First-principles data

crystal  system  functional  remark  0 K bond dissociation energy [eV]
the gas-phase dissociation TeMe(CF3) → TeMe + CF3  -  CCSD(T)//ωB97X-D3(BJ)  not checked against measurements  2.24
CrO + Cl channel of gas-phase CrOCl dissociation  -  r2SCAN-D4//ωB97X-D3(BJ)  not checked against measurements  4.40
Sn(OH)3 + OH dissociation channel of the isolated Sn(OH)4 molecule  -  ωB97M-V//ωB97X-D3(BJ)  not checked against measurements  3.74
gas-phase dissociation Ge(OH)(Me-amd) → Ge(OH) + Me-amd  Me-amd: N,N'-dimethylacetamidinato  B2GP-PLYP-D3(BJ)//ωB97X-D3(BJ)  not checked against measurements  3.83
the gas-phase dissociation SnCl(OH)2 → Sn(OH)2 + Cl  -  PBE0-D3(BJ)//ωB97X-D3(BJ)  not checked against measurements  1.92
La(SH) + SH dissociation channel of the isolated La(SH)2 molecule  -  ωB97M-V//ωB97X-D3(BJ)  not checked against measurements; spin-contaminated  3.71
the gas-phase dissociation AlEt2 → AlEt + C2H5  -  ωB97M-V//ωB97X-D3(BJ)  not checked against measurements  1.54
gas-phase dissociation SnH3(SMe) → SnH3 + SMe  -  PBE0-D3(BJ)//ωB97X-D3(BJ)  not checked against measurements  2.85
SiFClI + F channel of gas-phase SiF2ClI dissociation  -  r2SCAN-D4//ωB97X-D3(BJ)  not checked against measurements  6.43
COF2 + F channel of gas-phase CF3O dissociation  parent molecule: trifluoromethoxy radical  B2GP-PLYP-D3(BJ)//ωB97X-D3(BJ)  not checked against measurements  0.95
the gas-phase dissociation SiMe(SiH3) → Si(SiH3) + CH3  -  ωB97M-V//ωB97X-D3(BJ)  not checked against measurements  3.12
the gas-phase dissociation MgCl(OiPr) → MgCl + OiPr  -  r2SCAN-D4//ωB97X-D3(BJ)  not checked against measurements  3.84
gas-phase dissociation PH2(NEt2) → PH2 + NEt2  -  B2GP-PLYP-D3(BJ)//ωB97X-D3(BJ)  not checked against measurements  2.71
CHBrI + Cl channel of gas-phase CHClBrI dissociation  -  r2SCAN-D4//ωB97X-D3(BJ)  not checked against measurements  2.98
removal of one hydrogen atom from a free CH2=NH molecule to leave HCNH  parent molecule: methanimine  B2GP-PLYP-D3(BJ)//ωB97X-D3(BJ)  not checked against measurements  3.96
gas-phase dissociation Ti(iPr)(OMe)3 → Ti(iPr)(OMe)2 + OCH3  -  ωB97M-V//ωB97X-D3(BJ)  not checked against measurements  4.30